| formula | symmetry | system | measured | theory | remark | surface formation energy [J m-2] |
|---|---|---|---|---|---|---|
| tetragonal Dy2Ni2PbSb (113) surface | P-4m2 | no spin | - | r²SCAN | - | 1.3 |
| monoclinic Al2Cs4O6 (100) surface | P2/m | - | - | r²SCAN | - | 0.1 |
| tetragonal O4PtSn (301) surface | I4_1md | - | - | r²SCAN | may be polar | 1.8 |
| orthorhombic Ga20N22O2Zn5 (010) surface | Imm2 | - | - | r²SCAN | may be polar | 1.0 |
| MnAu3 | Pm-3m | (221) surface | - | r²SCAN | - | 1.0 |
| monoclinic BNi4Si (001) surface | Pm | no spin | - | r²SCAN | - | 2.3 |
| Ba2PbSc2S6 | C2/c | (110) surface | - | r²SCAN | - | 0.6 |
| omega-phase Zr (21-30) surface | - | - | Zr (α (hcp), P63/mmc): mean surface energy 1.9 J/m² | r2SCAN+D4 | - | 2.0 |
| tetragonal KLiMgPSb (101) surface | P4/nmm | - | - | r2SCAN+rVV10 | - | 0.6 |
| ScSbTe2I2 | C2/m | (201) surface | - | r2SCAN+D4 | - | 0.1 |
| tetragonal BeGeOs (001) surface | I4mm | - | - | r²SCAN | may be polar | 1.8 |
| triclinic O23Zr12 (011) surface | P1 | - | - | r²SCAN | - | 1.3 |
| hexagonal Bi2GaRh3 (0001) surface | P-62m | - | - | r²SCAN | - | 0.7 |
| triclinic Ge5Ir4Te3 (001) surface | P1 | - | - | r2SCAN+rVV10 | - | 1.2 |
| CaGeO3 | I41/a | (110) surface | - | r²SCAN | - | 1.5 |
| tetragonal GaNbZn2 (100) surface | P4_2/mmc | - | - | r²SCAN | - | 1.9 |
| cubic AgBaNbO6Ti (110) surface | F-43m | - | - | r²SCAN | - | 1.1 |
| tetragonal Hg4Pd3Pt (101) surface | I4/mmm | - | - | r²SCAN | - | 0.9 |
| rhombohedral AgB3Mg2 (0001) surface | R-3m | - | - | r²SCAN | - | 0.9 |
| hexagonal AlGeY (11-21) surface | P6_3/mmc | - | - | r²SCAN | - | 0.9 |
| hexagonal ordered Hf0.5Zr0.5N (10-10) surface | P6_3/mmc | - | - | r²SCAN | - | 2.2 |
| tetragonal Ca4MgS5 (110) surface | I4/mmm | - | - | r²SCAN | - | 0.5 |
| orthorhombic Ba4In6O13 (211) surface | Iba2 | - | - | r²SCAN | - | 1.0 |
| rhombohedral Os3PtSb12Yb (12-32) surface | R-3 | - | - | r²SCAN | - | 1.1 |
| RbKBi2O6 | P4/mmm | (001) surface | - | r²SCAN | - | 0.7 |
| orthorhombic C4Cr5N (001) surface | Amm2 | no spin | - | r²SCAN | - | 3.6 |
| MnBe3 | P63/mmc | (0001) surface | - | r²SCAN | - | 2.1 |
| alpha-AgS2Sb (11-1) surface | C2/c | - | - | r2SCAN+rVV10 | - | 0.4 |
| monoclinic Cu2Fe2O13Sr2Y4 (100) surface | C2/c | - | - | r2SCAN+U | may be polar | 1.1 |
| monoclinic Cl2P4SeSi (001) surface | P2_1/c | - | - | r2SCAN+rVV10 | - | 0.1 |
| hexagonal HgPd (10-10) surface | P6_3/mmc | - | - | r²SCAN | - | 0.7 |
| cubic GaNi2O4 (100) surface | Fd-3m | - | - | r²SCAN | - | 1.3 |